Relaxed structures from a DFT study of the reaction O-H* + AlMe3 → O-AlMe2* + CH4 (first ligand exchange) on Ge(100)-(2×1), with one OH and one H on each dimer, and every OH on the same side of the row

They can include metastable forms and reference structures, such as a clean host or a free molecule. Learned potentials proposed many of the starting structures, and made any amorphous part.

A slab (AlC3Ge56H33O4), relaxed in r2SCAN+rVV10 with the first 32 atoms held:
97
Lattice="11.3135 0 0 0 11.3135 0 0 0 27.5" pbc="T T F"
H 3.679 0.85 6.012
H 9.329 0.845 6
H 4.81 1.982 6.005
H 10.466 1.981 6.005
H 0.845 3.673 6
H 6.507 3.678 6.011
H 1.98 4.81 6.005
H 7.639 4.811 6.005
H 3.673 6.502 6
H 9.335 6.507 6.012
H 4.809 7.637 6.005
H 10.467 7.639 6.005
H 0.85 9.335 6.012
H 6.502 9.33 6
H 1.982 10.467 6.005
H 7.637 10.466 6.005
Ge 2.828 0 6.94
Ge 8.485 0 6.94
Ge 0 2.828 6.94
Ge 5.657 2.828 6.94
Ge 2.828 5.657 6.94
Ge 8.485 5.657 6.94
Ge 0 8.485 6.94
Ge 5.657 8.485 6.94
Ge 1.414 1.414 8.354
Ge 7.071 1.414 8.354
Ge 4.243 4.243 8.354
Ge 9.899 4.243 8.354
Ge 1.414 7.071 8.354
Ge 7.071 7.071 8.354
Ge 4.243 9.899 8.354
Ge 9.899 9.899 8.354
Ge 11.289 0.02 9.761
Ge 8.493 2.804 9.759
Ge 2.81 2.853 9.761
Ge 0.027 5.649 9.762
Ge 5.631 5.676 9.763
Ge 2.842 8.452 9.757
Ge 8.468 8.507 9.762
Ge 5.688 11.3 9.759
Ge 4.267 1.435 11.087
Ge 7.057 4.234 11.097
Ge 9.916 7.092 11.101
Ge 1.397 9.875 11.083
Ge 9.884 1.409 11.245
Ge 1.426 4.26 11.25
Ge 4.225 7.056 11.255
Ge 7.078 9.904 11.251
Ge 8.518 5.631 12.42
Ge 2.876 11.264 12.385
Ge 5.634 2.858 12.515
Ge 11.304 8.507 12.519
Ge 8.482 0.003 12.732
Ge 11.301 2.845 12.662
Ge 5.652 8.476 12.675
Ge 2.819 5.661 12.757
Ge 1.497 1.311 13.838
Ge 7.16 6.985 13.909
Ge 6.994 1.495 14.025
Ge 9.838 4.313 14.008
Ge 4.177 9.95 13.995
Ge 4.305 4.204 14.128
Ge 1.322 7.146 14.063
Ge 9.949 9.853 14.103
Ge 3.333 2.193 15.162
Ge 0.616 10.832 15.218
Ge 5.152 0.477 15.27
Ge 7.999 3.331 15.282
Ge 6.286 5.164 15.268
Ge 10.763 6.174 15.299
Ge 8.964 7.923 15.26
Ge 2.332 9 15.291
H 2.242 5.228 16.237
H 5.461 0.126 16.73
H 8.383 2.981 16.726
H 11.074 5.787 16.748
H 2.706 8.701 16.748
O 0.518 0.408 16.811
O 2.59 2.407 16.853
O 6.181 5.94 16.886
H 3.658 6.022 16.92
O 8.394 8.332 16.905
H 1.851 1.782 17.008
C 2.775 5.429 17.176
H 7.717 7.693 17.176
H 5.606 3.146 17.399
H 5.809 5.336 17.544
H 0.203 11.186 17.548
H 2.117 6.083 17.76
Al 3.126 3.717 18.14
C 5.05 3.237 18.344
H 5.137 2.255 18.822
H 5.631 3.914 18.984
H 0.876 3.406 19.376
C 1.933 3.295 19.645
H 2.064 2.272 20.014
H 2.1 3.955 20.503

A slab (AlC3Ge56H33O4), relaxed in r2SCAN+rVV10 with the first 32 atoms held:
97
Lattice="11.3135 0 0 0 11.3135 0 0 0 27.5" pbc="T T F"
H 3.679 0.85 6.012
H 9.329 0.845 6
H 4.81 1.982 6.005
H 10.466 1.981 6.005
H 0.845 3.673 6
H 6.507 3.678 6.011
H 1.98 4.81 6.005
H 7.639 4.811 6.005
H 3.673 6.502 6
H 9.335 6.507 6.012
H 4.809 7.637 6.005
H 10.467 7.639 6.005
H 0.85 9.335 6.012
H 6.502 9.33 6
H 1.982 10.467 6.005
H 7.637 10.466 6.005
Ge 2.828 0 6.94
Ge 8.485 0 6.94
Ge 0 2.828 6.94
Ge 5.657 2.828 6.94
Ge 2.828 5.657 6.94
Ge 8.485 5.657 6.94
Ge 0 8.485 6.94
Ge 5.657 8.485 6.94
Ge 1.414 1.414 8.354
Ge 7.071 1.414 8.354
Ge 4.243 4.243 8.354
Ge 9.899 4.243 8.354
Ge 1.414 7.071 8.354
Ge 7.071 7.071 8.354
Ge 4.243 9.899 8.354
Ge 9.899 9.899 8.354
Ge 11.295 0.023 9.761
Ge 2.806 2.847 9.763
Ge 8.515 2.818 9.758
Ge 0.015 5.622 9.757
Ge 5.637 5.681 9.761
Ge 2.859 8.476 9.759
Ge 8.461 8.505 9.761
Ge 5.66 11.289 9.763
Ge 4.222 1.404 11.106
Ge 7.088 4.258 11.089
Ge 9.885 7.049 11.08
Ge 1.438 9.924 11.092
Ge 9.91 1.426 11.248
Ge 4.248 7.081 11.25
Ge 7.053 9.891 11.247
Ge 1.405 4.23 11.255
Ge 5.7 2.796 12.415
Ge 0.053 8.433 12.387
Ge 2.792 0.035 12.534
Ge 8.465 5.68 12.502
Ge 8.474 0.009 12.662
Ge 11.31 2.827 12.746
Ge 2.83 5.655 12.678
Ge 5.645 8.491 12.737
Ge 9.99 9.793 13.835
Ge 4.348 4.159 13.895
Ge 7.013 1.477 14.011
Ge 9.81 4.32 14.026
Ge 1.357 7.131 14.005
Ge 4.154 9.985 14.038
Ge 7.112 7.011 14.098
Ge 1.461 1.383 14.161
Ge 9.094 7.987 15.196
Ge 0.475 10.683 15.213
Ge 5.159 0.516 15.287
Ge 3.461 2.363 15.268
Ge 7.966 3.333 15.287
Ge 6.152 5.073 15.267
Ge 10.817 6.163 15.274
Ge 2.316 8.974 15.297
H 5.542 0.167 16.732
H 8.332 2.949 16.727
H 11.174 5.835 16.73
H 2.662 8.605 16.741
O 8.946 8.868 16.787
O 3.397 3.198 16.859
O 5.588 5.444 16.919
H 10.163 10.189 16.864
O 10.927 10.815 16.858
H 4.882 4.823 17.158
H 2.606 0.374 17.459
H 3.052 2.598 17.542
H 8.797 8.302 17.553
H 1.424 1.682 17.753
C 1.893 0.788 18.185
H 0.458 8.298 18.211
Al 0.391 10.87 18.626
C 0.811 8.97 19.005
H 2.464 1.092 19.068
H 1.881 8.768 19.118
H 10.018 1.381 19.39
H 9.311 11.096 19.578
C 10.244 0.35 19.679
H 0.331 8.63 19.929
H 10.474 0.366 20.75

A slab (AlC3Ge56H33O4), relaxed in r2SCAN+rVV10 with the first 32 atoms held:
97
Lattice="11.3135 0 0 0 11.3135 0 0 0 27.5" pbc="T T F"
H 3.679 0.85 6.012
H 9.329 0.845 6
H 4.81 1.982 6.005
H 10.466 1.981 6.005
H 0.845 3.673 6
H 6.507 3.678 6.011
H 1.98 4.81 6.005
H 7.639 4.811 6.005
H 3.673 6.502 6
H 9.335 6.507 6.012
H 4.809 7.637 6.005
H 10.467 7.639 6.005
H 0.85 9.335 6.012
H 6.502 9.33 6
H 1.982 10.467 6.005
H 7.637 10.466 6.005
Ge 2.828 0 6.94
Ge 8.485 0 6.94
Ge 0 2.828 6.94
Ge 5.657 2.828 6.94
Ge 2.828 5.657 6.94
Ge 8.485 5.657 6.94
Ge 0 8.485 6.94
Ge 5.657 8.485 6.94
Ge 1.414 1.414 8.354
Ge 7.071 1.414 8.354
Ge 4.243 4.243 8.354
Ge 9.899 4.243 8.354
Ge 1.414 7.071 8.354
Ge 7.071 7.071 8.354
Ge 4.243 9.899 8.354
Ge 9.899 9.899 8.354
Ge 11.294 0.024 9.761
Ge 2.805 2.847 9.764
Ge 8.515 2.818 9.758
Ge 0.015 5.622 9.757
Ge 5.637 5.68 9.761
Ge 2.858 8.475 9.759
Ge 8.461 8.505 9.761
Ge 5.66 11.29 9.763
Ge 4.221 1.403 11.107
Ge 7.087 4.257 11.09
Ge 9.885 7.048 11.081
Ge 1.438 9.924 11.092
Ge 9.91 1.429 11.25
Ge 4.247 7.079 11.249
Ge 7.053 9.892 11.246
Ge 1.403 4.229 11.257
Ge 5.698 2.796 12.417
Ge 0.053 8.433 12.386
Ge 2.79 0.036 12.535
Ge 8.465 5.68 12.504
Ge 8.474 0.012 12.663
Ge 2.828 5.652 12.678
Ge 5.644 8.492 12.734
Ge 11.307 2.83 12.753
Ge 9.99 9.794 13.832
Ge 4.344 4.156 13.897
Ge 7.014 1.48 14.013
Ge 9.806 4.324 14.035
Ge 1.355 7.13 14.004
Ge 4.154 9.985 14.034
Ge 7.11 7.013 14.093
Ge 1.46 1.381 14.167
Ge 9.085 7.994 15.194
Ge 0.472 10.678 15.22
Ge 5.165 0.509 15.287
Ge 3.464 2.355 15.27
Ge 7.958 3.338 15.295
Ge 6.143 5.082 15.267
Ge 10.814 6.172 15.28
Ge 2.32 8.97 15.294
H 5.549 0.156 16.731
H 8.327 2.95 16.734
H 11.175 5.848 16.737
H 2.683 8.598 16.733
O 8.915 8.884 16.779
H 10.138 10.186 16.849
O 3.403 3.183 16.866
O 5.556 5.482 16.905
O 10.902 10.815 16.852
H 4.866 4.847 17.155
H 2.609 0.248 17.449
H 3.083 2.572 17.55
H 8.803 8.318 17.551
H 1.491 1.616 17.711
C 1.915 0.709 18.164
H 0.989 8.406 18.337
Al 0.318 10.929 18.638
H 9.414 0.905 18.988
H 2.496 1.006 19.043
C 0.534 9.023 19.119
H 10.877 8.568 19.356
C 10.25 0.613 19.634
H 1.151 8.887 20.014
H 10.634 1.54 20.073
H 9.819 0.033 20.456

A slab (AlC3Ge56H33O4), relaxed in r2SCAN+rVV10 with the first 32 atoms held:
97
Lattice="11.3135 0 0 0 11.3135 0 0 0 27.5" pbc="T T F"
H 3.678 0.85 6.012
H 9.329 0.845 6
H 4.81 1.982 6.005
H 10.466 1.981 6.005
H 0.845 3.673 6
H 6.507 3.678 6.011
H 1.98 4.81 6.005
H 7.639 4.81 6.005
H 3.673 6.502 6
H 9.335 6.507 6.012
H 4.809 7.638 6.005
H 10.467 7.639 6.005
H 0.85 9.335 6.012
H 6.502 9.33 6
H 1.982 10.467 6.005
H 7.637 10.466 6.005
Ge 2.828 0 6.94
Ge 8.485 0 6.94
Ge 0 2.828 6.94
Ge 5.657 2.828 6.94
Ge 2.828 5.657 6.94
Ge 8.485 5.657 6.94
Ge 0 8.485 6.94
Ge 5.657 8.485 6.94
Ge 1.414 1.414 8.354
Ge 7.071 1.414 8.354
Ge 4.243 4.243 8.354
Ge 9.899 4.243 8.354
Ge 1.414 7.071 8.354
Ge 7.071 7.071 8.354
Ge 4.243 9.899 8.354
Ge 9.899 9.899 8.354
Ge 11.288 0.019 9.761
Ge 8.493 2.804 9.759
Ge 2.81 2.853 9.76
Ge 0.025 5.65 9.762
Ge 5.632 5.676 9.762
Ge 2.842 8.453 9.757
Ge 8.467 8.508 9.763
Ge 5.689 11.298 9.758
Ge 4.266 1.432 11.085
Ge 7.058 4.235 11.096
Ge 9.916 7.092 11.101
Ge 1.398 9.877 11.084
Ge 9.882 1.407 11.246
Ge 1.423 4.257 11.247
Ge 4.229 7.06 11.253
Ge 7.079 9.906 11.253
Ge 8.516 5.632 12.421
Ge 2.875 11.266 12.388
Ge 5.639 2.85 12.508
Ge 11.304 8.507 12.519
Ge 8.48 0.004 12.738
Ge 11.299 2.842 12.662
Ge 2.818 5.662 12.744
Ge 5.655 8.48 12.678
Ge 1.495 1.312 13.842
Ge 7.162 6.986 13.914
Ge 6.991 1.498 14.037
Ge 9.833 4.31 14.005
Ge 4.178 9.954 13.997
Ge 4.306 4.203 14.103
Ge 1.328 7.145 14.057
Ge 9.953 9.852 14.107
Ge 3.327 2.211 15.16
Ge 0.622 10.829 15.223
Ge 5.141 0.485 15.277
Ge 7.991 3.343 15.288
Ge 6.266 5.169 15.262
Ge 10.773 6.164 15.291
Ge 8.973 7.917 15.262
Ge 2.337 8.995 15.291
H 3.103 5.596 16.503
H 5.449 0.124 16.734
H 8.386 2.992 16.728
H 11.091 5.772 16.738
H 2.712 8.678 16.744
O 0.531 0.402 16.816
O 2.569 2.483 16.838
O 6.09 5.946 16.869
O 8.411 8.329 16.91
H 1.852 1.837 17.012
H 7.72 7.708 17.183
H 5.636 3.063 17.251
H 5.619 5.375 17.492
C 2.879 5.451 17.569
H 0.212 11.183 17.553
H 1.823 5.709 17.703
H 3.451 6.22 18.102
C 5.159 3.096 18.242
Al 3.232 3.611 18.237
H 5.266 2.083 18.647
H 5.802 3.727 18.868
H 1.074 3.108 19.574
C 2.148 2.994 19.759
H 2.323 1.94 19.999
H 2.36 3.557 20.674

A slab (AlC2Ge56H29O4), relaxed in r2SCAN+rVV10 with the first 32 atoms held:
92
Lattice="11.3135 0 0 0 11.3135 0 0 0 27.5" pbc="T T F"
H 3.679 0.85 6.012
H 9.329 0.845 6
H 4.81 1.982 6.005
H 10.466 1.981 6.005
H 0.845 3.673 6
H 6.507 3.678 6.011
H 1.98 4.81 6.005
H 7.639 4.811 6.005
H 3.673 6.502 6
H 9.335 6.507 6.012
H 4.809 7.637 6.005
H 10.467 7.639 6.005
H 0.85 9.335 6.012
H 6.502 9.33 6
H 1.982 10.467 6.005
H 7.637 10.466 6.005
Ge 2.828 0 6.94
Ge 8.485 0 6.94
Ge 0 2.828 6.94
Ge 5.657 2.828 6.94
Ge 2.828 5.657 6.94
Ge 8.485 5.657 6.94
Ge 0 8.485 6.94
Ge 5.657 8.485 6.94
Ge 1.414 1.414 8.354
Ge 7.071 1.414 8.354
Ge 4.243 4.243 8.354
Ge 9.899 4.243 8.354
Ge 1.414 7.071 8.354
Ge 7.071 7.071 8.354
Ge 4.243 9.899 8.354
Ge 9.899 9.899 8.354
Ge 11.293 0.016 9.762
Ge 8.502 2.796 9.759
Ge 2.81 2.85 9.759
Ge 0.029 5.644 9.759
Ge 5.634 5.678 9.759
Ge 2.835 8.465 9.765
Ge 8.463 8.509 9.76
Ge 5.682 11.303 9.762
Ge 4.25 1.427 11.098
Ge 7.062 4.23 11.082
Ge 9.916 7.09 11.087
Ge 1.395 9.889 11.111
Ge 1.425 4.249 11.248
Ge 4.234 7.068 11.245
Ge 9.891 1.396 11.251
Ge 7.075 9.908 11.25
Ge 8.524 5.623 12.404
Ge 2.859 11.286 12.44
Ge 5.645 2.853 12.494
Ge 11.279 8.506 12.518
Ge 0.005 2.819 12.672
Ge 2.827 5.668 12.724
Ge 5.645 8.493 12.683
Ge 8.488 11.297 12.738
Ge 1.503 1.334 13.933
Ge 7.193 7.013 13.889
Ge 6.985 1.48 14.009
Ge 9.861 4.309 13.984
Ge 1.335 7.149 14.022
Ge 4.179 9.966 14.032
Ge 4.29 4.191 14.088
Ge 9.926 9.818 14.135
Ge 8.016 3.319 15.237
Ge 6.305 5.141 15.153
Ge 0.578 10.816 15.241
Ge 5.141 0.52 15.289
Ge 3.333 2.262 15.265
Ge 10.819 6.142 15.278
Ge 8.983 7.848 15.332
Ge 2.31 9 15.283
H 5.515 0.182 16.735
H 8.341 3.019 16.71
H 11.186 5.729 16.711
H 2.648 8.645 16.735
H 5.213 8.898 16.793
O 0.378 0.246 16.877
O 2.812 2.7 16.922
O 6.218 5.822 16.916
O 8.372 7.944 16.956
H 2.119 2.094 17.218
H 0.017 10.946 17.526
H 6.017 5.135 17.564
C 5.502 8.647 17.82
Al 6.981 7.364 17.862
H 4.605 8.265 18.318
H 5.763 9.59 18.31
H 8.231 5.675 19.373
C 7.48 6.456 19.528
H 6.629 5.992 20.038
H 7.912 7.16 20.245

A slab (AlC2Ge56H29O4), relaxed in r2SCAN+rVV10 with the first 32 atoms held:
92
Lattice="11.3135 0 0 0 11.3135 0 0 0 27.5" pbc="T T F"
H 3.679 0.85 6.012
H 9.329 0.845 6
H 4.81 1.982 6.005
H 10.466 1.981 6.005
H 0.845 3.673 6
H 6.507 3.678 6.011
H 1.98 4.81 6.005
H 7.639 4.811 6.005
H 3.673 6.502 6
H 9.335 6.507 6.012
H 4.809 7.637 6.005
H 10.467 7.639 6.005
H 0.85 9.335 6.012
H 6.502 9.33 6
H 1.982 10.467 6.005
H 7.637 10.466 6.005
Ge 2.828 0 6.94
Ge 8.485 0 6.94
Ge 0 2.828 6.94
Ge 5.657 2.828 6.94
Ge 2.828 5.657 6.94
Ge 8.485 5.657 6.94
Ge 0 8.485 6.94
Ge 5.657 8.485 6.94
Ge 1.414 1.414 8.354
Ge 7.071 1.414 8.354
Ge 4.243 4.243 8.354
Ge 9.899 4.243 8.354
Ge 1.414 7.071 8.354
Ge 7.071 7.071 8.354
Ge 4.243 9.899 8.354
Ge 9.899 9.899 8.354
Ge 11.294 0.016 9.762
Ge 8.503 2.795 9.758
Ge 2.81 2.85 9.759
Ge 0.029 5.643 9.759
Ge 5.634 5.678 9.758
Ge 2.835 8.465 9.764
Ge 8.463 8.509 9.759
Ge 5.682 11.302 9.762
Ge 4.25 1.427 11.097
Ge 7.063 4.23 11.08
Ge 9.916 7.09 11.085
Ge 1.396 9.89 11.111
Ge 1.425 4.248 11.247
Ge 4.235 7.069 11.244
Ge 7.075 9.906 11.25
Ge 9.892 1.395 11.25
Ge 8.524 5.624 12.403
Ge 2.859 11.287 12.44
Ge 5.647 2.852 12.491
Ge 11.279 8.505 12.516
Ge 0.007 2.818 12.67
Ge 2.829 5.668 12.722
Ge 5.645 8.493 12.683
Ge 8.489 11.295 12.736
Ge 1.503 1.334 13.935
Ge 7.194 7.013 13.889
Ge 6.987 1.478 14.006
Ge 9.863 4.308 13.98
Ge 1.337 7.149 14.018
Ge 4.179 9.966 14.031
Ge 4.293 4.19 14.083
Ge 9.926 9.815 14.134
Ge 6.308 5.136 15.148
Ge 8.019 3.316 15.235
Ge 0.575 10.814 15.239
Ge 5.142 0.52 15.287
Ge 3.336 2.264 15.262
Ge 10.822 6.139 15.274
Ge 8.986 7.844 15.333
Ge 2.309 9 15.281
H 5.518 0.181 16.733
H 8.336 3.026 16.711
H 11.191 5.727 16.706
H 2.645 8.645 16.734
H 5.226 8.877 16.75
O 0.366 0.241 16.875
O 2.822 2.715 16.919
O 6.225 5.807 16.914
O 8.381 7.934 16.96
H 2.133 2.11 17.224
H 11.3 10.944 17.515
H 6.057 5.112 17.562
C 5.497 8.632 17.783
Al 6.981 7.357 17.854
H 4.594 8.243 18.265
H 5.741 9.578 18.275
H 8.265 5.725 19.392
C 7.462 6.455 19.528
H 6.621 5.931 19.997
H 7.821 7.171 20.274

A slab (AlC2Ge56H29O4), relaxed in r2SCAN+rVV10 with the first 32 atoms held:
92
Lattice="11.3135 0 0 0 11.3135 0 0 0 27.5" pbc="T T F"
H 3.679 0.85 6.012
H 9.329 0.845 6
H 4.81 1.982 6.005
H 10.466 1.981 6.005
H 0.845 3.673 6
H 6.507 3.678 6.011
H 1.98 4.81 6.005
H 7.639 4.811 6.005
H 3.673 6.502 6
H 9.335 6.507 6.012
H 4.809 7.637 6.005
H 10.467 7.639 6.005
H 0.85 9.335 6.012
H 6.502 9.33 6
H 1.982 10.467 6.005
H 7.637 10.466 6.005
Ge 2.828 0 6.94
Ge 8.485 0 6.94
Ge 0 2.828 6.94
Ge 5.657 2.828 6.94
Ge 2.828 5.657 6.94
Ge 8.485 5.657 6.94
Ge 0 8.485 6.94
Ge 5.657 8.485 6.94
Ge 1.414 1.414 8.354
Ge 7.071 1.414 8.354
Ge 4.243 4.243 8.354
Ge 9.899 4.243 8.354
Ge 1.414 7.071 8.354
Ge 7.071 7.071 8.354
Ge 4.243 9.899 8.354
Ge 9.899 9.899 8.354
Ge 11.293 0.023 9.761
Ge 2.807 2.847 9.764
Ge 8.51 2.818 9.761
Ge 0.019 5.622 9.756
Ge 5.636 5.68 9.761
Ge 2.859 8.47 9.757
Ge 8.462 8.505 9.76
Ge 5.662 11.294 9.763
Ge 4.224 1.407 11.109
Ge 7.078 4.256 11.096
Ge 9.895 7.053 11.077
Ge 1.436 9.915 11.084
Ge 9.904 1.425 11.248
Ge 7.057 9.896 11.243
Ge 1.407 4.231 11.256
Ge 4.247 7.075 11.253
Ge 5.686 2.805 12.439
Ge 0.052 8.436 12.395
Ge 2.796 0.021 12.514
Ge 8.478 5.677 12.491
Ge 8.475 0.005 12.671
Ge 0 2.822 12.737
Ge 2.828 5.655 12.691
Ge 5.645 8.5 12.725
Ge 10.026 9.827 13.85
Ge 4.333 4.163 13.942
Ge 7.011 1.479 14.019
Ge 9.816 4.317 14.02
Ge 1.366 7.143 14.015
Ge 4.15 9.979 14.03
Ge 1.442 1.338 14.12
Ge 7.117 7.015 14.07
Ge 9.111 7.987 15.145
Ge 3.402 2.329 15.246
Ge 5.148 0.515 15.279
Ge 7.973 3.335 15.291
Ge 6.17 5.092 15.267
Ge 10.827 6.156 15.274
Ge 2.309 8.998 15.302
Ge 0.453 10.713 15.313
H 5.523 0.158 16.728
H 8.34 2.962 16.734
H 11.152 5.814 16.732
H 2.726 8.585 16.72
O 8.892 8.809 16.835
O 3.171 3.075 16.875
O 5.662 5.581 16.916
O 10.999 10.931 16.862
H 4.964 4.995 17.238
H 8.164 8.45 17.356
H 2.745 2.483 17.503
H 0.589 7.881 17.832
Al 10.165 9.818 17.944
H 8.293 0.15 18.572
C 0.049 8.415 18.622
C 8.9 10.738 19.123
H 10.834 7.653 19.205
H 0.816 8.836 19.28
H 8.207 10.059 19.63
H 9.415 11.291 19.914

A slab (AlC2Ge56H29O4), relaxed in r2SCAN+rVV10 with the first 32 atoms held:
92
Lattice="11.3135 0 0 0 11.3135 0 0 0 27.5" pbc="T T F"
H 3.678 0.85 6.012
H 9.329 0.845 6
H 4.81 1.982 6.005
H 10.466 1.981 6.005
H 0.845 3.673 6
H 6.507 3.678 6.011
H 1.98 4.81 6.005
H 7.639 4.81 6.005
H 3.673 6.502 6
H 9.335 6.507 6.012
H 4.809 7.638 6.005
H 10.467 7.639 6.005
H 0.85 9.335 6.012
H 6.502 9.33 6
H 1.982 10.467 6.005
H 7.637 10.466 6.005
Ge 2.828 0 6.94
Ge 8.485 0 6.94
Ge 0 2.828 6.94
Ge 5.657 2.828 6.94
Ge 2.828 5.657 6.94
Ge 8.485 5.657 6.94
Ge 0 8.485 6.94
Ge 5.657 8.485 6.94
Ge 1.414 1.414 8.354
Ge 7.071 1.414 8.354
Ge 4.243 4.243 8.354
Ge 9.899 4.243 8.354
Ge 1.414 7.071 8.354
Ge 7.071 7.071 8.354
Ge 4.243 9.899 8.354
Ge 9.899 9.899 8.354
Ge 11.291 0.024 9.759
Ge 2.809 2.844 9.761
Ge 8.509 2.818 9.762
Ge 0.018 5.624 9.758
Ge 5.638 5.679 9.759
Ge 2.858 8.471 9.758
Ge 8.462 8.507 9.758
Ge 5.663 11.293 9.764
Ge 4.224 1.405 11.111
Ge 7.078 4.256 11.098
Ge 9.892 7.058 11.079
Ge 1.432 9.918 11.084
Ge 9.903 1.422 11.249
Ge 4.253 7.076 11.247
Ge 7.062 9.897 11.244
Ge 1.407 4.224 11.25
Ge 5.686 2.803 12.441
Ge 0.04 8.451 12.4
Ge 2.794 0.019 12.514
Ge 8.475 5.681 12.49
Ge 8.473 0.009 12.681
Ge 0.003 2.812 12.735
Ge 2.834 5.647 12.672
Ge 5.655 8.497 12.721
Ge 4.33 4.164 13.938
Ge 10.022 9.841 13.882
Ge 7.007 1.481 14.03
Ge 9.815 4.309 14.005
Ge 1.375 7.137 13.98
Ge 4.163 9.977 14.018
Ge 1.442 1.331 14.13
Ge 7.121 7.019 14.08
Ge 9.133 7.969 15.146
Ge 3.404 2.327 15.24
Ge 10.844 6.148 15.235
Ge 5.138 0.513 15.279
Ge 7.971 3.348 15.285
Ge 6.166 5.094 15.261
Ge 2.332 8.97 15.274
Ge 0.496 10.677 15.326
H 5.476 0.157 16.732
H 8.345 3.011 16.732
H 11.166 5.851 16.709
H 2.7 8.558 16.706
H 8.049 0.418 16.797
O 3.191 3.059 16.879
O 5.662 5.552 16.919
O 9.041 8.652 16.907
O 11.195 10.777 16.949
H 4.978 4.947 17.236
H 2.822 2.44 17.518
H 8.827 7.969 17.554
C 8.326 0.155 17.824
Al 9.81 10.19 17.858
H 8.574 1.092 18.331
H 7.425 11.073 18.304
H 11.098 8.517 19.346
C 10.32 9.269 19.513
H 9.482 8.763 20.006
H 10.723 9.97 20.251

A slab (AlC2Ge56H29O4), relaxed in r2SCAN+rVV10 with the first 32 atoms held:
92
Lattice="11.3135 0 0 0 11.3135 0 0 0 27.5" pbc="T T F"
H 3.678 0.85 6.012
H 9.329 0.845 6
H 4.81 1.982 6.005
H 10.466 1.981 6.005
H 0.845 3.673 6
H 6.507 3.678 6.011
H 1.98 4.81 6.005
H 7.639 4.81 6.005
H 3.673 6.502 6
H 9.335 6.507 6.012
H 4.809 7.638 6.005
H 10.467 7.639 6.005
H 0.85 9.335 6.012
H 6.502 9.33 6
H 1.982 10.467 6.005
H 7.637 10.466 6.005
Ge 2.828 0 6.94
Ge 8.485 0 6.94
Ge 0 2.828 6.94
Ge 5.657 2.828 6.94
Ge 2.828 5.657 6.94
Ge 8.485 5.657 6.94
Ge 0 8.485 6.94
Ge 5.657 8.485 6.94
Ge 1.414 1.414 8.354
Ge 7.071 1.414 8.354
Ge 4.243 4.243 8.354
Ge 9.899 4.243 8.354
Ge 1.414 7.071 8.354
Ge 7.071 7.071 8.354
Ge 4.243 9.899 8.354
Ge 9.899 9.899 8.354
Ge 11.29 0.022 9.759
Ge 8.496 2.802 9.763
Ge 2.808 2.851 9.759
Ge 0.024 5.649 9.763
Ge 5.634 5.675 9.759
Ge 2.84 8.456 9.759
Ge 8.469 8.505 9.761
Ge 5.689 11.299 9.761
Ge 4.256 1.428 11.087
Ge 7.058 4.235 11.098
Ge 9.917 7.093 11.103
Ge 1.396 9.884 11.087
Ge 1.418 4.249 11.246
Ge 4.23 7.055 11.246
Ge 7.088 9.907 11.249
Ge 9.892 1.41 11.251
Ge 8.522 5.627 12.425
Ge 2.861 11.277 12.405
Ge 5.629 2.851 12.505
Ge 11.292 8.523 12.517
Ge 11.308 2.838 12.684
Ge 2.813 5.656 12.731
Ge 5.66 8.476 12.661
Ge 8.506 11.305 12.735
Ge 1.466 1.284 13.896
Ge 7.168 6.994 13.905
Ge 7.008 1.494 14.001
Ge 9.845 4.319 14.026
Ge 1.326 7.149 14.021
Ge 4.173 9.929 13.978
Ge 4.288 4.201 14.116
Ge 9.977 9.865 14.137
Ge 5.174 0.458 15.228
Ge 3.349 2.162 15.155
Ge 6.27 5.165 15.234
Ge 7.983 3.335 15.272
Ge 10.784 6.192 15.292
Ge 8.969 7.931 15.263
Ge 2.34 8.975 15.276
Ge 0.629 10.805 15.34
H 5.463 0.147 16.707
H 8.305 2.981 16.729
H 10.976 3.258 16.69
H 11.155 5.836 16.735
H 2.763 8.604 16.705
O 2.718 2.196 16.945
O 6.09 5.923 16.871
O 8.362 8.3 16.904
O 0.549 0.099 16.963
H 7.674 7.661 17.139
H 3.446 2.12 17.573
H 5.942 5.281 17.572
C 11.193 3.001 17.734
Al 1.126 1.496 17.854
H 10.233 2.767 18.203
H 0.262 3.907 18.213
H 2.8 0.28 19.417
C 1.998 1.016 19.546
H 2.424 1.877 20.072
H 1.282 0.561 20.237
